{"formula": "bixbyite In2O3", "sg": "Ia-3", "case": "Fe on In's site, charge +2, spin 3/2, on the In site with 6 O at a mean 2.18 Å, about S6 symmetry, nucleus: In with 6 O at 2.10 to 2.33 Å, 3.33 Å from the atom with the most spin, mean of 6 alike", "xc": "r2SCAN on HSE06 geometries", "remark": "the sign means little, as η is near 1", "quadrupole coupling eQVzz/h of ¹¹⁵In [MHz]": 167}
{"formula": "IGZO", "sg": "#10", "case": "Se_{O}, Ga and Zn ordered in rows, charge +3, spin 1/2, on the O site with 1 Ga and 3 In at a mean 2.15 Å, about C1 symmetry, nucleus: In with 5 O at 2.08 to 2.25 Å and 1 Se at 2.89 Å, 2.89 Å from the atom with the most spin", "xc": "PBEsol on HSE06 geometries", "remark": "this charge is never the stable one", "quadrupole coupling eQVzz/h of ¹¹⁵In [MHz]": 197, "net spin on the atom (in its Voronoi cell) [electrons]": 0.012}